Simulation summary

Crystal	Case	Functional	Mean separation of the defect's oxygen atom from 2 neighbouring carbon atoms [Å]	Mean separation of the defect's sulfur atom from 3 neighbouring carbon atoms [Å]	Total spin magnetic moment [μ_B]
diamond (carbon)	O_{C}-S_{C}, charge state +1, Cs symmetry	r²SCAN	1.392	1.690	1